Simulation summary

[r²SCAN ΔSCF on HSE06 geometries] Si3N4 on GaN(1-100), mean line of the regular Ga atoms inside the GaN in a stack (remark: one small model of the interface): Ga 2p XPS chemical shift relative to the free GaCl3 molecule (solid referred to the valence band edge of GaN, molecule to the vacuum level) = -10.57 eV